Simulation summary

| crystal | symmetry | system | method | remark | result |
|---|---|---|---|---|---|
| (2×1) Si0.5Ge0.5(100) with one hydrogen atom chemisorbed on each atom of the surface dimers | - | etch step (*Ge)(*Si)SiH2 → the surface without it + SiH2(g) (SiH2 leaving; once the site has reacted with 1 H2), at the Si that starts bonded to H at 1.49, H at 1.49, Si at 2.35 and Ge at 2.39 Å, whose 2.39 Å bond breaks, whose 2.35 Å bond breaks, 1.22 nm² cell | r²SCAN+rVV10 | its k-points omit Γ, so the gap may be too wide; one random arrangement of the alloy | E_HOMO − E_vac of the slab before reaction -5.06 eV; slab LUMO energy vs. vacuum before the reaction step -3.32 eV; position of the slab's highest occupied electronic level after the step and loss of any gaseous product (vacuum level set to zero) -5.17 eV; lowest unoccupied energy level of the slab relative to vacuum after the reaction step and removal of any gaseous product -4.48 eV |
| amorphous In-Zn mixed oxide with a molar In-to-Zn ratio of 2:1 | - | O atom (bonded to 4 In; 3.51 Å from the defect) at interstitial H (charge +1; as a hydroxyl; nearest metals Zn at 2.4 Å, In at 2.6 Å, Zn at 2.8 Å, In at 2.9 Å and In at 2.9 Å) | LAK on r²SCAN geometries | such values missed their lab check; a learned potential made the glass | ¹⁷O NMR quadrupolar coupling parameter C_Q -1.86 MHz |
| bare rutile TiO2(110) | - | ordered monolayer of the thiol C2H6S (R-SH → RS* + H*, R = ethyl, H* on a surface anion), packing density 5.23 molecules/nm², 2 per supercell | rev-vdW-DF2 | sensitive to the slab's thickness; not every molecule is bonded to the surface; protons moved, so the layer isn't quite the equation's product | average number of bonds anchoring the adsorbate to the surface 0.5 per molecule; adsorbate–surface S–Ti bond length 2.39 angstrom |
| Ge(100)-(2×1), with one Cl on each dimer atom | - | recoil ejection of GeCl from the surface, kick 50° from the outward normal at a random open azimuth to the group GeCl as a whole, which has 3 Ge-Ge bonds to the surface and whose Ge lies 2.03 Å below the highest atom, 1.28 nm² cell at 0 K | PBEsol on r²SCAN geometries | the same calculation in r2SCAN missed its lab check on differences between elements' cohesive energies | energy to remove a neutral GeCl fragment to infinity without any relaxation 4.69 eV |
| Si2CN4 (silicon carbodiimide nitride) | Aea2 | silver incorporated on the carbon sublattice (Ag_C) | r2SCAN | this charge state isn't settled | d_min(Ag–N), q = +2 2.09 angstrom; displacement of Ag from the lattice site in charge state +2 1.60 angstrom; d_min(Ag–N), q = 0 1.95 angstrom; displacement of Ag from the lattice site in charge state 0 1.18 angstrom |
| beta-gallium(III) oxide | C2/m | silver incorporated on the gallium sublattice (Ag_Ga), charge +1, spin 1/2, on the Ga site with 6 O at a mean 2.00 Å, about C1 symmetry, nucleus: Ag with 6 O at 1.98 to 2.22 Å, part of the defect, 2.15 Å from the atom with the most spin | HSE06 | transition-metal guests' couplings missed their lab check; the orbital term is left out, and may be large | anisotropic ¹⁰⁷Ag hyperfine constant b (A∥ = a + 2b) -22.6 MHz |
| Cl_O in a-InGaZnO4 (cooling rate 270 K/ps) | - | O position with first-shell Ga at 1.82, 1.84 Å and In at 2.31 Å in the undefected host, EF at the CB minimum, (1/2)Cl2 and (1/2)O2 as energy references | r2SCAN | a learned potential made the glass; not checked against measurements; one site in one model; may include the glass's own relaxation; includes a lasting rearrangement of the glass | charged-state formation energy (q = +1) 2.04 eV |
| Si3Ge (P-4m2) with Bi on 3.12% of the Ge sites (3.8×10²⁰ cm⁻³) | - | ordered alloy, periodic array of neutral dopants, at the undoped r2SCAN lattice, no spin-orbit coupling | r2SCAN | not checked against measurements | free electrons per dopant 1 |
| amorphous Ga-Zn mixed oxide with a molar Ga-to-Zn ratio of 1:1 | - | Ga atom (bonded to 4 O; 3.52 Å from the defect) at interstitial H (charge +1; as a hydroxyl; nearest metals Ga at 2.4 Å, Ga at 2.5 Å, Zn at 2.8 Å, Zn at 2.8 Å and Ga at 3.0 Å) | HSE06 on r²SCAN geometries | such values missed their lab check; a learned potential made the glass | ⁷¹Ga NMR quadrupolar coupling parameter C_Q 14.9 MHz |
| α-cristobalite SiO2(101) at a hydroxyl coverage of 4.9 nm⁻² (one OH per silanol Si) | - | reaction O-GeCl3* + H2O → O-GeCl2(OH)* + HCl (co-reactant's ligand exchange; following O-H* + GeCl4 → O-GeCl3* + HCl; the grafted Ge is bonded to one O of the surface), 1.63 nm² supercell | HSE06-D3(BJ)//r²SCAN+rVV10 with a CCSD(T) cluster correction | not checked against measurements | reactant Ead (negative for exothermic adsorption) -0.73 eV; E(separated products) − E(separated reactants) 0.03 eV; reaction energy from isolated reactants to adsorbed products (before desorption) -0.38 eV; energy required to desorb the gaseous product 0.41 eV |
| monoclinic hafnia | - | zirconium-tungsten pair (Zr_Hf–W_Hf), charge 0, spin 1, about C1 symmetry, nucleus: Hf with 7 O at 2.05 to 2.24 Å, 3.42 Å from the atom with the most spin | r²SCAN on HSE06 geometries | hardly checked against measurements for such a metal; the isotropic part lacks core polarization | Hf-177 isotropic HFCC 5.30 MHz; ¹⁷⁷Hf anisotropic hyperfine parameter b (A∥ = a + 2b) 0.19 MHz |
| wurtzite AlN | P63mc | Ca on Al's site next to Si on Al's site, charge 0, C1 symmetry | HSE06 at r²SCAN's lattice | - | ⟨d(Si–N)⟩ over 2 N neighbors of the defect Si 1.741 angstrom |